r2SCAN+rVV10 gives tricarbonyl(trimethylenemethane)ruthenium adsorbed on a full inhibitor layer of pivalic acid (bound by tBuCOOH + OH* → C5H9O2* + H2O; 2.8 per nm²), less one molecule per cell, on amorphous SiO2 surface with an OH density of 4.1 nm⁻² (1.45 nm² surface unit cell) (remark: one patch of a glass that a learned potential made; the slab has a lower form) a closest approach of the molecule's H to any inhibitor O atom of 2.37 Å, a precursor Ru height above the top non-hydrogen atom of the undisturbed layer of -0.7 Å and an adsorbate net charge from Bader analysis of -0.01 e.